[HSE06] TaBiBa2O6 in R-3, point defect Zr_Ba, on 1 of 6 sublattice sites: substitution energy = 1.09 eV
[r2SCAN+SOC] Zn4Mg6Ba in P-6m2, point defect Sn_Zn (8-fold site), on 1 of 12 sublattice sites (remark: doubtful: it includes the strain energy of another functional's geometry): substitution energy = -0.60 eV
[SevenNet-0 (machine-learned potential)] Nb3Ta5C2N2 in P3m1, point defect Hf_Nb (site 1 of 3), on 1 of 12 sublattice sites: substitution energy = -0.56 eV
[BEEF-vdW] magnesium boronitride (Mg3BN3) in P63/mmc, point defect Pd_Mg (3-fold site), on 1 of 24 sublattice sites (remark: doubtful: it includes the strain energy of another functional's geometry): substitution energy = 3.74 eV
[r²SCAN] chalcopyrite ZnSnP2 in I-42d, Ag substituting for Sn, 1 in 8 (remark: doubtful): substitution energy = 2.48 eV
[r²SCAN] AuSb3Se3 in P21/m, point defect Si_Sb (next to 2 Au and 3 Se), on 1 of 12 sublattice sites: substitution energy = 0.37 eV
[PBEsol] Ru4Hf3Ge in Pmmm, point defect Si_Ge, on 1 of 4 sublattice sites: substitution energy = -0.52 eV
[r2SCAN-L] Ta3Si5C8 in Pm, point defect Sb_Si (site 4 of 5), on 1 of 10 sublattice sites (remark: doubtful: it includes the strain energy of another functional's geometry): substitution energy = 1.78 eV
[HSE06] GeSi7 in R-3m, point defect N_Ge, +0.8% equibiaxial strain in (0001) ∥ cubic {111}, replacing 1 in every 4 (remark: doubtful: it includes the strain energy of another functional's geometry): substitution energy = 1.81 eV
[PBEsol] tantalum disilicide (TaSi2) in P3212, point defect Mo_Ta, on 1 of 9 sublattice sites: substitution energy = 0.13 eV
[r²SCAN] Cd2SnSi2O8 in C2/m, F substituting for O (site 2 of 4), 1 in 16: substitution energy = 1.37 eV
[r²SCAN] Nb5Ba2O9 in P4/mmm, point defect Cs_Ba, on 1 of 4 sublattice sites: substitution energy = 2.52 eV
[HSE06] Ti3Zr4N7 in P-1, point defect Fe_Ti (site 2 of 2), on 1 of 6 sublattice sites: substitution energy = 3.02 eV
[r²SCAN] In2ZnBa4 in I4/mmm, point defect Ga_In, on 1 of 8 sublattice sites: substitution energy = 0.30 eV
[BLYP] ScBiRu2O6 in R3, Al substituting for Sc, 1 in 4 (remark: doubtful: it includes the strain energy of another functional's geometry): substitution energy = 2.23 eV
[r2SCAN+D3(BJ)-ATM] cadmium metastannate (CdSnO3) in Pnma, point defect Ge_Sn, on 1 of 8 sublattice sites: substitution energy = 0.60 eV
[MACE-MPA-0 (machine-learned potential)] Zr3FeN in Cmcm, Co substituting for Fe, 1 in 6: substitution energy = -0.34 eV
[MACE-MPA-0 (machine-learned potential)] rock-salt TaC in Fm-3m, Ga substituting for Ta, 1 in 27: substitution energy = 3.81 eV
[PET-OMat-S (machine-learned potential)] Sn3Pb4S4Se3 in Cm, point defect As_S (site 3 of 4), on 1 of 12 sublattice sites: substitution energy = 1.16 eV
[PBEsol] Ca2PtSi in R3m, Al substituting for Pt, 1 in 7 (remark: doubtful): substitution energy = 1.76 eV
[LDA] FeHf5Sb2 in C2/c, point defect Mo_Fe, on 1 of 4 sublattice sites (remark: doubtful: it includes the strain energy of another functional's geometry): substitution energy = 0.95 eV
[r2SCAN+SOC] Sn3Ge8Si in Pmm2, P substituting for Sn (next to 2 Si and 2 Sn), 1 in 12 (remark: doubtful: it includes the strain energy of another functional's geometry): substitution energy = 0.07 eV
[PET-OMAD-S (machine-learned potential)] In5CoLa in P4/mmm, point defect Y_La, on 1 of 4 sublattice sites: substitution energy = 0.01 eV
[WC] L12 Ru3Nb in Pm-3m, point defect Zr_Ru, on 1 of 24 sublattice sites (remark: doubtful: it includes the strain energy of another functional's geometry): substitution energy = 0.22 eV